Crystal	Case	Method	Remark	Adsorption energy (negative if bound) [eV]
MoOCl3 on the (110) surface of molybdenum precovered with 10.7 hydrogen atoms per nm²	supercell area of 1.12 nm²	RPBE//rev-vdW-DF2	the same calculation in rev-vdW-DF2 missed its lab check on clean surfaces; it may split as it lands	-2.03
Ti(NMe2)4 adsorbed on hydroxylated bixbyite In2O3(111), with 3.4 bridging OH per nm²	molecular adsorbate, areal density 0.56 nm⁻²	rev-vdW-DF2//r²SCAN+rVV10	not checked against measurements; a bond of the surface opens	-1.16